La3CuSnS7 (P63): theory against experiment

Lattice constant a. Calculations give 10.34 Å with r2SCAN meta-GGA and 10.34 Å with HSE06 hybrid DFT. Experiment gives 10.27 Å (hexagonal) and 10.317 Å (hexagonal).

Lattice constant c. Calculations give 6.134 Å with r2SCAN meta-GGA and 6.086 Å with HSE06 hybrid DFT. In the lab it is 6.027 Å (hexagonal) and 6.01 Å (hexagonal).

Density. Calculations give 4.82 g/cm³ with r2SCAN meta-GGA, 4.857 g/cm³ with HSE06 hybrid DFT and 4.83 g/cm³ with r2SCANh. Measurements give 4.922 g/cm³ (hexagonal, calculated from X-ray cell).